Relaxed structures from a DFT study of the reaction MoO2I2* → MoO2I* + I* on Mo(321) precovered with 10.8 H per nm²

They can include metastable forms and reference structures, such as a clean host or a free molecule. Learned potentials proposed many of the starting structures, and made any amorphous part.

A slab (H12Mo66), relaxed in rev-vdW-DF2 with the first 30 atoms held:
78
Lattice="9.9571 0 0 -1.9914 11.1768 0 0 0 25" pbc="T T F"
Mo 0 0 6
Mo 7.966 1.863 6
Mo 5.974 3.726 6
Mo 3.983 5.588 6
Mo 1.991 7.451 6
Mo 0 9.314 6
Mo 2.987 0.532 6.841
Mo 0.996 2.395 6.841
Mo 8.961 4.258 6.841
Mo 6.97 6.121 6.841
Mo 4.978 7.983 6.841
Mo 2.987 9.846 6.841
Mo 5.974 1.065 7.683
Mo 3.983 2.927 7.683
Mo 1.991 4.79 7.683
Mo 0 6.653 7.683
Mo 7.966 8.516 7.683
Mo 5.974 10.379 7.683
Mo 8.961 1.597 8.525
Mo 6.97 3.46 8.525
Mo 4.978 5.322 8.525
Mo 2.987 7.185 8.525
Mo 0.996 9.048 8.525
Mo -0.996 10.911 8.525
Mo 3.983 0.266 9.366
Mo 1.991 2.129 9.366
Mo 0 3.992 9.366
Mo 7.966 5.854 9.366
Mo 5.974 7.717 9.366
Mo 3.983 9.58 9.366
Mo 6.989 0.804 10.211
Mo 4.996 2.657 10.222
Mo 3.005 4.52 10.219
Mo 1.016 6.387 10.223
Mo -0.969 8.251 10.22
Mo 6.992 10.116 10.217
Mo 0.037 1.315 11.052
Mo 7.997 3.174 11.057
Mo 6.007 5.034 11.056
Mo 4.027 6.899 11.063
Mo 2.027 8.756 11.068
Mo 0.039 10.619 11.062
Mo 3.013 1.853 11.905
Mo 1.016 3.716 11.874
Mo -0.981 5.587 11.871
Mo 7.003 7.452 11.902
Mo 5.004 9.312 11.893
Mo 3.015 11.151 11.917
Mo 7.992 0.47 12.76
Mo 5.986 2.358 12.793
Mo 3.986 4.215 12.766
Mo 1.995 6.056 12.771
Mo -0.002 7.968 12.809
Mo 7.989 9.819 12.757
Mo 0.971 1.093 13.469
Mo 8.99 2.897 13.471
Mo 6.999 4.782 13.519
Mo 4.968 6.625 13.533
Mo 2.998 8.483 13.528
Mo 0.974 10.434 13.523
Mo 5.907 9.035 14.236
Mo 3.87 1.591 14.282
H 7.198 3.047 14.263
Mo 1.912 3.423 14.329
H 5.13 4.871 14.282
Mo -0.03 5.242 14.293
H 3.119 6.744 14.31
Mo 7.874 7.168 14.278
H 1.204 8.685 14.269
Mo 3.923 10.888 14.287
H 5.766 1.602 14.674
H -0.233 7.176 14.681
H 8.066 5.434 15.119
H 6.114 7.346 15.133
H 4.138 9.214 15.137
H 2.082 11.056 15.135
H 3.042 2.615 15.629
H 1.042 4.449 15.648
